Computed values

[GGA-PBEsol] In2AlGaO6 (indium aluminum gallium oxide) (Cm), -1.6% biaxial strain parallel to (001): unit cell dimension a = 11.88 angstrom, lattice constant b = 3.118 angstrom, lattice constant c = 6.009 angstrom, density = 6.333 g/cm³, mean distance to the closest neighbouring atom = 1.923 angstrom, shortest Ga–neighbor distance in the first coordination shell = 1.821 angstrom
[GGA-PBEsol] AuNaTe4 (gold sodium telluride) (P2/c): mean bond length between the Na site and its 6 nearest neighbours = 3.241 angstrom
[GGA-PBEsol] BaMoO8P2 (P-3m1): density = 4.040 g/cm³, mean distance to the closest neighbouring atom = 1.686 angstrom, unit cell dimension a = 5.209 angstrom, lattice constant c = 7.404 angstrom, mean bond length between the Mo site and its 6 nearest neighbours = 1.987 angstrom
[rev-vdW-DF2] BN2Sb (P-6m2): average DOS within approximately ±0.2 eV of the Fermi level = 0.475 states/eV per atom, average Fermi velocity = 4.364 10⁵ m/s
[PBE+D3(BJ)] MoS3SeTa (P3m1): density = 6.707 g/cm³, mean distance to the closest neighbouring atom = 2.456 angstrom, unit cell dimension a = 3.257 angstrom, lattice constant c = 12.18 angstrom, mean bond length between the Ta site and its 6 nearest neighbours = 2.510 angstrom
[rVV10] AlB5N6 (P-6m2): unit cell dimension a = 2.653 angstrom, lattice constant c = 19.91 angstrom, density = 2.259 g/cm³, mean distance to the closest neighbouring atom = 1.531 angstrom
[r²SCAN] Ta2WCN2 (Pm): mean atomic volume = 11.4 Å³/atom
[MACE-MPA-0 (machine-learned potential)] TiVO4 (Pnc2), -2.4% biaxial strain in the (100) plane: energy difference ΔE with respect to the unstrained lattice = 11.81 meV/atom, mean in-plane stress σ∥ (positive = tensile) = -7.747 GPa